Simulation summary

[DFT-PBEsol] AgRuNi2C in P4/mmm: elastic tensor component C33 = 525.5 GPa, elastic tensor component C44 = 69.39 GPa, Poisson's ratio (Voigt–Reuss–Hill average) = 0.326, polycrystalline longitudinal elastic wave velocity v_l = 6.077 km s⁻¹, shear sound speed (polycrystalline) = 3.090 km s⁻¹, Θ_D (elastic) = 455.7 K
[revTPSS] Ag2LaYS4 in I-4m2 (remark: doubtful: it includes the strain energy of another functional's geometry): formation enthalpy = -1.30 eV atom⁻¹
[r2SCAN+rVV10] SnAt₂ in R3̄m, No. 166: ρ_calc = 6.944 g/cm³, ⟨d_NN⟩ = 3.263 Å, unit-cell edge length a = 4.536 Å, unit cell dimension c = 43.38 Å, ⟨d⟩ from the Sn site to its 6 NNs = 3.263 Å
[DFT-r2SCAN] BiLa₄As₂Te in Cmmm, No. 65: ρ_calc = 6.626 g/cm³, ⟨d_NN⟩ = 3.191 Å